DFT results

Ga3PAs2 in Imm2, with the lattice vectors of Ga3PSb2
functional: PBE
lowest optical phonon at the zone centre (negative if imaginary): 80.11 cm⁻¹

Mg3Ag13 in P4mm
functional: PET-OMAD-S (machine-learned potential)
lowest optical phonon at the zone centre (negative if imaginary): 45.35 cm⁻¹

cubic Ag2O in Pn-3m, +1.6% biaxial strain in the (001) plane
functional: PBEsol
lowest optical phonon at the zone centre (negative if imaginary): 41.11 cm⁻¹

4H-gold in P63/mmc
functional: PET-OMat-S (machine-learned potential)
lowest optical phonon at the zone centre (negative if imaginary): 20.69 cm⁻¹

SiGe in Imm2, -2% (001) biaxial strain
functional: SevenNet-0 (machine-learned potential)
lowest optical phonon at the zone centre (negative if imaginary): 71.89 cm⁻¹

SiSn in P63mc, +1% (0001) biaxial strain
functional: LDA
lowest optical phonon at the zone centre (negative if imaginary): 43.00 cm⁻¹

2H-WSe2 in P63/mmc, +1.6% uniaxial strain along [1-100]
functional: GFN1-xTB (tight binding)
lowest optical phonon at the zone centre (negative if imaginary): 22.63 cm⁻¹

SnSi3C2Ge2 in Cmm2
functional: PET-OMat-S (machine-learned potential)
lowest optical phonon at the zone centre (negative if imaginary): 62.06 cm⁻¹

ScIn2GaO6 in R3
functional: PBE
lowest optical phonon at the zone centre (negative if imaginary): 133.6 cm⁻¹
mean electronic relative permittivity: 4.821
long-wavelength refractive index (mean over directions): 2.196
birefringence (extraordinary less ordinary index): -0.064

titanium(IV) oxide in Fd-3m, +3% biaxial (001) strain at constant perpendicular cell length
functional: PBE
lowest optical phonon at the zone centre (negative if imaginary): 133.9 cm⁻¹
mean electronic relative permittivity: 3.291
long-wavelength refractive index (mean over directions): 1.814
birefringence (extraordinary less ordinary index): -0.030
measured: unstrained TiO2 (anatase, I41/amd): refractive index 2.55 (visible); unstrained TiO2 (rutile, P42/mnm): electronic permittivity 7.37 (weighted mean over directions), size of the birefringence 0.279 (single crystal, at 650 nm)

dirhodium phosphide in Pnma
functional: PET-OMat-S (machine-learned potential)
lowest optical phonon at the zone centre (negative if imaginary): 35.15 cm⁻¹

Hf4Ru2BN in P-3m1
functional: MACE-MPA-0 (machine-learned potential)
lowest optical phonon at the zone centre (negative if imaginary): 35.50 cm⁻¹

CdSiN2 in R3m, +0.5% biaxial strain in the (0001) plane
functional: PET-MAD-S 1.6 (machine-learned potential)
lowest optical phonon at the zone centre (negative if imaginary): 126.9 cm⁻¹

cubic rhenium(VI) oxide, +1.5% biaxial (110) strain at constant perpendicular cell length
functional: PET-OMat-S (machine-learned potential)
lowest optical phonon at the zone centre (negative if imaginary): 306.1 cm⁻¹

LuAg2RuO4 in C2/m
functional: SevenNet-0 (machine-learned potential)
lowest optical phonon at the zone centre (negative if imaginary): 60.60 cm⁻¹

β-trilithium antimonide, with the lattice vectors of Li3Bi
functional: PBE+D3
lowest optical phonon at the zone centre (negative if imaginary): 150.6 cm⁻¹

YScAl2N4 in C2/m
functional: PET-OMAD-S (machine-learned potential)
lowest optical phonon at the zone centre (negative if imaginary): 180.2 cm⁻¹

Hg3Se2Te in P3m1
functional: PET-OMat-S (machine-learned potential)
lowest optical phonon at the zone centre (negative if imaginary): 18.71 cm⁻¹

La2AgGe3Si3 in Amm2
functional: SevenNet-0 (machine-learned potential)
lowest optical phonon at the zone centre (negative if imaginary): -122.1 cm⁻¹

gallium monoarsenide, -0.8% strain applied along the [110] axis
functional: PBE+D3(BJ)
lowest optical phonon at the zone centre (negative if imaginary): 268.8 cm⁻¹

K2Ag2SeTe in P4mm, +2.4% uniaxial strain along [001]
functional: PBEsol
lowest optical phonon at the zone centre (negative if imaginary): 22.14 cm⁻¹

fluorite-type CoSi2 in Fm-3m
functional: PBEsol
lowest optical phonon at the zone centre (negative if imaginary): 341.2 cm⁻¹

gallium monoselenide, two-dimensional crystal, uniaxial strain of +0.5% parallel to the shortest primitive vector
functional: PBEsol
lowest optical phonon at the zone centre (negative if imaginary): 53.42 cm⁻¹

hexagonal PtSn
functional: r2SCAN
lowest optical phonon at the zone centre (negative if imaginary): 74.51 cm⁻¹